Simulation summary

* Li<sub>2</sub>V(AsO<sub>4</sub>)(CO<sub>3</sub>) [No. 11]: DFT (r2SCAN) abs(C<sub>Q</sub>) for As 18.6 MHz, As NQR frequency ν<sub>NQR</sub> (highest line) 10.2 MHz
* K<sub>2</sub>SrPa<sub>2</sub>O<sub>7</sub> [No. 139]: r2SCAN shifted to the HSE06 gap RI at 589 nm (polarization ⊥ c) 1.84, refractive index along the c axis at 589 nm 1.90